DFT results

SiH(NMe2)3 adsorbed on dried amorphous SiO2, with strained, exposed Si and 1.4 free OH per nm², non-dissociative adsorption, θ = 0.69 nm⁻²; RPBE-D3//r²SCAN+rVV10 (remark: the same calculation in r2SCAN+rVV10 missed its lab check; one small patch, and a learned potential made the glass; the surface is metastable, as it has a lower form; at best metastable, as a reacted form is lower in r2SCAN+rVV10); adsorption energy (negative if bound): -1.50 eV
SiPh(OMe)3 adsorbed on Si(100)-(2×1), with one Cl on each dimer atom, non-dissociative adsorption, θ = 0.42 nm⁻²; ωB97M-V//r²SCAN+rVV10 (remark: not checked against measurements); adsorption energy (negative if bound): -0.64 eV